First-principles data

C8H11N3O6S (space group P-1) was studied in r²SCAN+rVV10, where its nitrogen 2p occupation number per atom equals 4.2, its occupied N 2p band center relative to the valence band maximum equals -5.22 eV, its sulfur 3p occupation number per atom equals 1.5 and its occupied S 3p band center relative to the valence band maximum equals -6.80 eV.

Within r2SCAN, AuBa3Si2 (space group P21/c) is found to have a barium 5p occupation number per atom of 6.0, an E_F-referenced center of mass of the occupied Ba 5p partial DOS of -14.19 eV, a gold 5d occupation number per atom of 9.7, an E_F-referenced center of mass of the occupied Au 5d partial DOS of -4.90 eV, a silicon 3p occupation number per atom of 3.8 and an E_F-referenced center of mass of the occupied Si 3p partial DOS of -2.02 eV.

CeMoO6Pa (space group P-31c) was studied in r²SCAN+U, where its protactinium 5f occupation number per atom equals 1.5, its occupied Pa 5f band center relative to the valence band maximum equals -2.90 eV, its molybdenum 4d occupation number per atom equals 4.0, its occupied Mo 4d band center relative to the valence band maximum equals -2.74 eV, its oxygen 2p occupation number per atom equals 4.7 and its occupied O 2p band center relative to the valence band maximum equals -3.38 eV.

C8H7IO2Ru (space group P-1) was studied in r²SCAN+rVV10, where its oxygen 2p occupation number per atom equals 4.4, its occupied O 2p band center relative to the valence band maximum equals -6.50 eV, its iodine 5p occupation number per atom equals 5.4 and its occupied I 5p band center relative to the valence band maximum equals -1.09 eV.

Within r2SCAN, Ge4La3Pd2Pt2 (space group Immm) is found to have a lanthanum 5d occupation number per atom of 2.0, an E_F-referenced center of mass of the occupied La 5d partial DOS of -2.52 eV, a lanthanum 4f occupation number per atom of 0.2, an E_F-referenced center of mass of the occupied La 4f partial DOS of -1.91 eV, a palladium 4d occupation number per atom of 9.2 and an E_F-referenced center of mass of the occupied Pd 4d partial DOS of -3.50 eV.

Within r²SCAN+U, CaCrO7P2 (space group P-1) is found to have a chromium 3d occupation number per atom of 4.4, an occupied Cr 3d band center relative to the valence band maximum of -1.49 eV, a phosphorus 3p occupation number per atom of 1.0, an occupied P 3p band center relative to the valence band maximum of -7.42 eV, an oxygen 2p occupation number per atom of 4.9 and an occupied O 2p band center relative to the valence band maximum of -5.29 eV.

Hf2RuAl3 (space group R-3m) was studied in r2SCAN, where its hafnium 5d occupation number per atom equals 3.0, its E_F-referenced center of mass of the occupied Hf 5d partial DOS equals -1.95 eV, its ruthenium 4d occupation number per atom equals 7.5, its E_F-referenced center of mass of the occupied Ru 4d partial DOS equals -2.45 eV, its aluminum 3p occupation number per atom equals 2.3 and its E_F-referenced center of mass of the occupied Al 3p partial DOS equals -3.46 eV.

Within r2SCAN, CaN2Si (space group Pna21) is found to have a silicon 3p occupation number per atom of 1.2, an occupied Si 3p band center relative to the valence band maximum of -4.43 eV, a nitrogen 2p occupation number per atom of 4.7 and an occupied N 2p band center relative to the valence band maximum of -2.47 eV.

Within r2SCAN, N8Sc4Ta3Ti (space group R-3m) is found to have a scandium 3d occupation number per atom of 1.6, an E_F-referenced center of mass of the occupied Sc 3d partial DOS of -4.40 eV, a titanium 3d occupation number per atom of 2.5, an E_F-referenced center of mass of the occupied Ti 3d partial DOS of -3.61 eV, a tantalum 5d occupation number per atom of 3.1 and an E_F-referenced center of mass of the occupied Ta 5d partial DOS of -4.70 eV.

Within r2SCAN, Nb7Pt (space group R-3m) is found to have a niobium 4d occupation number per atom of 4.2, an E_F-referenced center of mass of the occupied Nb 4d partial DOS of -1.91 eV, a platinum 5d occupation number per atom of 8.7 and an E_F-referenced center of mass of the occupied Pt 5d partial DOS of -4.22 eV.

C16H18AuCl2NO2 (space group P-1) was studied in r²SCAN+rVV10, where its carbon 2p occupation number per atom equals 2.8, its occupied C 2p band center relative to the valence band maximum equals -4.71 eV, its oxygen 2p occupation number per atom equals 4.7, its occupied O 2p band center relative to the valence band maximum equals -3.05 eV, its chlorine 3p occupation number per atom equals 5.1 and its occupied Cl 3p band center relative to the valence band maximum equals -3.01 eV.

I5Ra4Te (space group Immm) was studied in r²SCAN+rVV10, where its tellurium 5s occupation number per atom equals 1.9, its E_F-referenced center of mass of the occupied Te 5s partial DOS equals -12.11 eV, its tellurium 5p occupation number per atom equals 5.4, its E_F-referenced center of mass of the occupied Te 5p partial DOS equals -3.75 eV, its iodine 5p occupation number per atom equals 5.7 and its E_F-referenced center of mass of the occupied I 5p partial DOS equals -5.08 eV.